First-principles data

Q: What does HSE06 give for Ca2HfTaN4 (P2/m)?
A: The formation energy is -1.45 eV per atom.

Q: What does LDA give for Pb₅S₄Se (R3̄m, #166)?
A: The formation energy is -0.60 eV per atom.

Q: What does PET-OMat-S+D3(BJ) (machine-learned potential) give for CdGePAs (I212121)?
A: The formation energy is -0.04 eV per atom.

Task: estimate the LDA result for Au₂In (I4/mmm, #139).
Answer: formation energy -0.16 eV per atom

Q: What does PBEsol give for CuRh3Al4 (Im-3m)?
A: The formation energy is -0.86 eV per atom.

Task: estimate the PBEsol result for ScZrIn₆ (P4/mmm, #123).
Answer: formation energy -0.32 eV per atom

Q: What does HSE06 give for CuAlS₂ (C2, #5) (remark: doubtful: it includes the strain energy of another functional's geometry)?
A: The formation energy is -0.83 eV per atom.

Q: What does r²SCAN give for BaSn2S3 (I4/mmm)?
A: The formation energy is -1.03 eV per atom.

Task: estimate the PBEsol result for TiHfWC₃ (Imm2, #44).
Answer: formation energy -0.67 eV per atom

Q: What does r²SCAN+rVV10 give for Sr₂SnPbO₆ (Cm, #8)?
A: The formation energy is -2.17 eV per atom.

Task: estimate the r²SCAN result for BaHgO2 (P63/mmc).
Answer: formation energy -1.78 eV per atom

Task: estimate the PET-MAD-S 1.6 (machine-learned potential) result for Cs2Rb2CdP2 (R-3m).
Answer: formation energy -0.46 eV per atom